Calculated properties

MACE-MPA-0 (machine-learned potential) gives CsYHgS3 [Cmcm] a formation energy per atom of -1.3 eV/atom. DFT (PBEsol) gives Ga3YN4 [P-43m] a computed width of the largest electronic gap close to E_F of 1.365 eV and a computed HOMO-LUMO gap of 1.365 eV.